[transition-state theory on HSE06-D3(BJ)//r2SCAN+rVV10] amorphous SiO2 with 4.1 OH per nm², reaction Ru(tmm)(CO)3 → Ru(tmm)(CO)2* + CO (Ru(tmm)(CO)3 = tricarbonyl(trimethylenemethane)ruthenium), 1.45 nm² cell, gas at 10 Pa (remark: r2SCAN+rVV10 missed its lab check on sticking probabilities; one patch of a glass that a learned potential made; the adsorbed and transition states count from slightly different forms of the surface; the saddle may be that of another motion; the slab has a lower form; with estimated vibrations): log10 of the rate constant of the reaction from the adsorbed state in s⁻¹ (250 °C) = -5.5
[r2SCAN+rVV10//rev-vdW-DF2] H2* dissociation to 2 H* on C2H5/Ru(0001) at a coverage of 5.9 C2H5/nm², 1.02 nm² cell (remark: not checked against measurements; a stray imaginary mode, so a lower structure may lie near; an adsorbed state may be short-lived): reaction energy (each species adsorbed separately) = -1.34 eV
[r2SCAN ΔSCF] amorphous In-Ga-Zn-O (In:Ga:Zn = 5:1:3), O atom (neighbours Zn at 1.84 Å (which has 3 O), Zn at 2.01 Å (5 O), In at 2.18 Å (6 O), In at 2.22 Å (6 O); 3.13 Å from the defect) at an O vacancy (charge +2; the missing O was bonded to 1 Ga and 2 Zn; nearest metals Zn at 2.4 Å, Zn at 2.5 Å, Ga at 2.7 Å, In at 2.9 Å and Ga at 3.4 Å) (remark: not checked against measurements; a learned potential made the glass; without the cell's charged background, about 0.2 eV higher per unit of positive charge): core-level O 1s binding-energy shift (relative to its element's mean in the defect-free film) = 0.24 eV
[r2SCAN+rVV10] a-Si2N2O surface with 1.7 NH2 nm⁻², 3.4 OH nm⁻² and 3.4 NH nm⁻², inhibitor layer of (dimethylamino)trimethylsilane (bound by SiMe3(NMe2) + H* → SiC3H9* + C2H7N), 1.18 nm² cell, 0.8 molecules per nm² (remark: one patch of a glass that a learned potential made; the slab has a lower form): mean length of the Si-O bonds to the surface = 1.65 Å, mean Bader charge of a molecule's largest adsorbed fragment = 0.87 e, change in the cell's dipole moment from the uninhibited surface (positive if its positive end points outward) = 0.19 e Å